{"formula": "Re2N", "sg": "P63/mmc", "case": "gap: HSE06, wavelength: 365, period: 100, width: 30, height: 250", "xc": "r2SCAN, with independent particles", "film's refractive index n at 365 nm": 3.91, "film's extinction coefficient k at 365 nm": 2.45}
{"formula": "RhSc2Y", "sg": "Pnma", "case": "gap: HSE06, wavelength: 365, period: 100, width: 30, height: 150", "xc": "PBEsol, with independent particles", "film's refractive index n at 365 nm": 2.47, "film's extinction coefficient k at 365 nm": 2.78}
{"formula": "Zn2BaSb2", "sg": "Pnma", "case": "gap: HSE06, wavelength: 365, period: 100, width: 30, height: 150", "xc": "PBEsol, with independent particles", "film's refractive index n at 365 nm": 2.80, "film's extinction coefficient k at 365 nm": 3.27}
{"formula": "half-Heusler FeTiSb", "case": "gap: HSE06, wavelength: 365, period: 100, width: 30, height: 200", "xc": "r2SCAN+rVV10, with independent particles", "film's refractive index n at 365 nm": 3.43, "film's extinction coefficient k at 365 nm": 2.71}
{"formula": "WC-type ZrSe", "sg": "P-6m2", "case": "gap: HSE06, wavelength: 365, period: 100, width: 30, height: 150", "xc": "PBEsol, with independent particles", "film's refractive index n at 365 nm": 2.68, "film's extinction coefficient k at 365 nm": 1.95}
{"formula": "NbGeAs", "sg": "P4/nmm", "case": "gap: HSE06, wavelength: 365, period: 100, width: 30, height: 200", "xc": "r2SCAN, with independent particles", "film's refractive index n at 365 nm": 4.24, "film's extinction coefficient k at 365 nm": 2.85}